When a Ga atom (bonded to 4 O at 1.79 to 1.98 Å) in a-InGaZnO4 (cooling rate 3 K/ps) (melt-quench model no. 4, without defects) is calculated with r2SCAN with semicore states (remark: such values missed their lab check; a learned potential made the glass), the quadrupole coupling C_Q of ⁷¹Ga is 37.8 MHz.